Calculations on gaseous TaF5(C2H4)⁺ (doublet, in loosely held pieces, cation of: (ethylene)pentafluorotantalum) with ωB97X-D3(BJ) (remark: DFT may falsely share the charge between the ion's pieces) yield a zero-point energy of 1.718 eV.
With ωB97X-D3(BJ), we obtain for gaseous CH2OMe⁺ (singlet, cation of: methoxymethyl radical) a zero-point energy of 1.884 eV, a lowest harmonic wavenumber of 147 cm-1 and a highest harmonic wavenumber of 3238 cm-1.
With ωB97X-D3(BJ), we obtain for gaseous HfCl4(NH3)⁺ (doublet, cation of: amminetetrachlorohafnium) a zero-point energy of 1.199 eV.
With ωB97X-D3(BJ), we obtain for gaseous LaBr2 (name: lanthanum dibromide) a zero-point energy of 0.033 eV.
With ωB97X-D3(BJ), we obtain for gaseous Mo(NtBu)2(OH)2 (name: bis(tert-butylimido)dihydroxomolybdenum) a zero-point energy of 7.678 eV.
Calculations on gaseous HfCpCl2⁺ (singlet, cation of: dichloro(cyclopentadienyl)hafnium) with ωB97X-D3(BJ) yield a zero-point energy of 2.384 eV.
With ωB97X-D3(BJ), we obtain for gaseous Ir(CO)(PMe3)⁻ (singlet, anion of: carbonyl(trimethylphosphine)iridium) a zero-point energy of 3.325 eV.
Calculations on gaseous Hf(NEtMe) (name: (ethylmethylamido)hafnium) with ωB97X-D3(BJ) yield a zero-point energy of 2.996 eV.
Calculations on gaseous AlMe2(OSiMe3)⁻ (doublet, anion of: dimethyl(trimethylsiloxo)aluminium) with ωB97X-D3(BJ) (remark: the ion is at best metastable) yield a zero-point energy of 5.058 eV.
With ωB97X-D3(BJ), we obtain for gaseous Sn(hmds)2⁻ (doublet, anion of: bis(bis(trimethylsilyl)amido)tin) a zero-point energy of 12.506 eV.
With ωB97X-D3(BJ), we obtain for gaseous ZrF4(PMe3)⁺ (doublet, cation of: tetrafluoro(trimethylphosphine)zirconium) a zero-point energy of 3.320 eV.
With ωB97X-D3(BJ), we obtain for gaseous CrO2Br2⁺ (doublet, rearranged, cation of: dibromodioxochromium) a zero-point energy of 0.242 eV, a lowest harmonic wavenumber of 58 cm-1 and a highest harmonic wavenumber of 1204 cm-1.